Computed values

## ordered CdTe0.75Se0.25 in P-43m
LDA results
calculated energy gap: 0.22 eV